DFT results

reaction Ru(Cp)* + O* → Ru* + cyclo[CH(O)CHCHCHCH]* on Ru(10-15)
functional: harmonic transition-state theory on r2SCAN+rVV10//rev-vdW-DF2
remark: the same calculation in rev-vdW-DF2 missed its lab check on barriers; the saddle is only one stage's, and another may be higher; the barrier may be far too high, as the path may not begin at the reactant's lowest pose; DFT didn't follow the whole path
log10 of the forward rate coefficient in s⁻¹ per surface site at 200 °C, for unit coverages of the reactants: -14.0
log10 of the forward rate coefficient in s⁻¹ per surface site at 300 °C, for unit coverages of the reactants: -9.3
log10 of the forward rate coefficient in s⁻¹ per surface site at 400 °C, for unit coverages of the reactants: -6.0
log10 of the backward rate constant in site⁻¹ s⁻¹ at 300 °C and unit coverages: 8.0

the reaction CH3CCH* → CH3CC* + H* on Mo(321)
functional: harmonic transition-state theory on optB88-vdW//rev-vdW-DF2
remark: the same calculation in rev-vdW-DF2 missed its lab check on barriers
log10(k1/s⁻¹), forward step, T = 200 °C: 6.6
log10(k1/s⁻¹), forward step, T = 300 °C: 7.7
log10(k1/s⁻¹), forward step, T = 400 °C: 8.6
log10 of the backward rate constant in site⁻¹ s⁻¹ at 300 °C and unit coverages: 4.0
log10 of the reactive sticking probability at 300 °C: 0.0